Calculated properties

Q: What does r²SCAN+rVV10 give for the reaction SnH2* → Sn* + H2(g) (elimination from an adsorbed fragment; the group's H leaves with one of its own H atoms) bridging neighbouring atoms of two dimers in one row (Ge and Ge) on otherwise H-covered Ge(001)-2×1 (2.56 nm² cell) (remark: not checked against measurements; includes a rearrangement after desorption)?
A: The energy cost of desorbing the gaseous product from the surface is -0.36 eV.

Q: What does RPBE//r²SCAN+rVV10 give for the reaction In(CH3)3(g) + H* → In(CH3)2* + CH4(g) (exchange with a surface group; the molecule's C atom bonds to the surface group's H atom, and the rest of the molecule stays on the surface) at a surface N atom on InN(000-1) with adsorbed H (H on 3 of every 4 surface atoms, 1.30 nm² slab cell) (remark: not checked against measurements; includes a rearrangement after desorption)?
A: The energy cost of desorbing the gaseous product from the surface is -0.37 eV.

Q: What does ωB97M-V//r²SCAN+rVV10 give for the reaction O-H* + Sb(NMe2)3 → O-Sb(NMe2)2* + HNMe2 (first ligand exchange) on hydroxylated (0001) surface of α-Al2O3 with a bridging OH density of 15.3 nm⁻² (1.37 nm² supercell) (remark: not checked against measurements; includes a rearrangement after desorption)?
A: The energy cost of desorbing the gaseous product from the surface is -0.48 eV.

Task: estimate the rev-vdW-DF2//r²SCAN+rVV10 result for the etch step *RuF4 + *F → RuF5(g) (the Ru is an adatom, and takes F from the terrace) on RuAl(110) surface carrying 9.0 F atoms per nm² on its terrace (1.00 nm² supercell) (remark: not checked against measurements; includes a rearrangement of the surface; its electronic state is in doubt; other bonds change too; r2SCAN+rVV10's magnetism here may be an artefact; the open-shell product is less sure).
Answer: desorption energy of the gaseous reaction product 5.66 eV